First-principles data

1. Si(001) slab, 8.2 Å film, hydrogen-capped: PBEsol surface energy relative to the bulk and H2 molecules 0.494 J/m²
2. ScAgGe(10-10) slab (space group P-62m, hexagonal), 15.7 Å film: r²SCAN density of states within about 0.2 eV of the Fermi level 0.334 states/eV per atom
3. ZrTiNbN3 (space group Imm2, orthorhombic): SevenNet-0 (machine-learned potential) shear modulus (Hill average) 92.51 GPa, Young's modulus (Hill average) 250.2 GPa
4. LaIn3(111) slab (space group Pm-3m, cubic), 8.3 Å film: PBE work function 3.54 eV
5. MgO(110) slab, 22.5 Å film: PBE ionization energy 4.67 eV; vs experimental value: MgO (Fm-3m): ionisation energy = 9.1 eV (UPS)
6. ScAlN2 (space group C2/m), neutral Al vacancy (site 2 of 2), 24-atom cell, from the pure elements: r²SCAN formation energy 8.18 eV
7. Cs5Sr2BiSb2 (space group I4mm): PET-OMat-S+D3(BJ) (machine-learned potential) bulk modulus 16 GPa
8. GaSb(100) slab (space group I-4m2, tetragonal), 13.9 Å film: PBE surface energy 0.33 J/m2
9. Pt3SSe5 (space group R3, rhombohedral): PBE+D3(BJ) volume 19.4 Å³/atom
10. Li3Sb (space group Pm-3m), neutral Li vacancy (site 1 of 2), 32-atom cell: r²SCAN density of states within about 0.4 eV of the Fermi level 0.407 states/eV per atom
11. ZrC, (110) surface slab, about 8 Å thick, with Nb for the outermost Zr: r2SCAN+SOC work function 4.20 eV
12. TaSnS4 (space group P2/m, monoclinic), two-dimensional structure, 2 layers: rev-vdW-DF2 cleavage energy 0.39 J/m2